Calculated properties

When the band of the O-H stretch of OH bonded to two Al (one mode per cell) at the reacting site before the step O-H* + O-MoF5* → (O)2MoF4* + HF (earlier: MoF6 binds at O-H and loses F as HF) on hydroxylated α-Al2O3(0001) (15.3 bridging OH/nm²) (1.4 nm² cell) is calculated with rev-vdW-DF2, the average length of the stretching bonds is 0.968 Å.
When the band of the Si-H stretch of SiH2 bonded to two Si (the higher in wavenumber of 2 such; one mode per cell) at the reacting site before the step H* + H* → H2(g) (with one atom from each of two neighbouring top atoms that aren't dimerised (SiH-H and GeH-H); each site atom also has an outer H) on H-covered Si(001)-2×1 (2.4 nm² cell) is calculated with r2SCAN+rVV10, the average length of the stretching bonds is 1.486 Å and the Cartesian interatomic force constant along the bond is 16.4 eV/Å².
When the band of the antisymmetric Si-O stretch of O bonded to two Si (one mode per cell) at the reacting site after the step O-H* + SiHCl3 → O-SiHCl2* + HCl on a-SiO2 (4.1 OH/nm²) (1.5 nm² cell) is calculated with r2SCAN+rVV10 (remark: one small patch, and a learned potential made the glass; the product may have lower forms), the average length of the stretching bonds is 1.612 Å and the Cartesian interatomic force constant along the bond is 27.6 eV/Å².
When the band of the symmetric C-H stretch of CH3 bonded to Si (one mode per cell) at the reacting site before the step Cl* + SiMe3* → SiMe3Cl (earlier: SiMe3Cl dissociates at its bond to Cl) on bare ruthenium (0001) substrate (1.0 nm² cell) is calculated with rev-vdW-DF2, the average length of the stretching bonds is 1.104 Å.
We ran DFT-PBEsol on the band of the Si-O stretch of O bonded to Hf and Si (mixed with the skeletal bend at Si bonded to three C and O; bend of OH bonded to two Hf; one mode per cell) at the reacting site after the step O-H* + SiMe3Cl → O-SiMe3* + HCl on hydroxylated (-111) surface of monoclinic HfO2 with 2.3 terminal OH/nm² and 2.3 bridging OH/nm² (1.3 nm² cell) (remark: the product may have lower forms) and found that its average length of the stretching bonds is 1.652 Å.
When the band of the Ge-H stretch of GeH bonded to three Ge (2 modes per cell) at the reacting site before the step SiH3* → SiH* + H2(g) (at two bonded surface atoms (Ge-SiH3 and Ge-H)) on otherwise H-terminated Ge(110) (1.4 nm² cell) is calculated with rev-vdW-DF2, the average length of the stretching bonds is 1.557 Å.
We ran DFT-PBEsol on the band of the antisymmetric Si-N stretch of NH bonded to two Si (mixed with the bend of NH bonded to two Si; one mode per cell) on amorphous Si3N4 with 4.3 F and 4.3 NH per nm² (1.2 nm² cell) (remark: one small patch, and a learned potential made the glass) and found that its average length of the stretching bonds is 1.693 Å.